Computed values

ωB97X-D3(BJ) run on gaseous SnCl2(OMe)⁺, singlet, cation of: dichloro(methoxo)tin finished: shortest center-to-ligand Sn-Cl distance = 2.214 Å, longest Sn(center)–Cl(ligand) distance = 2.226 Å, Sn–O interatomic distance = 1.874 Å, angle subtended at Sn by two Cl atoms = 122 °, smallest angle between Sn–Cl and Sn–O bonds at the same Sn atom = 118 °, largest Cl–Sn–O bond angle = 120 °
ωB97X-D3(BJ) run on gaseous SnCl3(O2CH)⁻, doublet, anion of: trichloro(formato)tin finished: shortest center-to-ligand Sn-Cl distance = 2.392 Å, longest Sn(center)–Cl(ligand) distance = 2.478 Å, shortest center-to-ligand Sn-O distance = 2.092 Å, longest Sn(center)–O(ligand) distance = 2.762 Å, smallest Cl–Sn–Cl bond angle = 99 °, ∠(Cl–Sn–Cl)_max = 160 °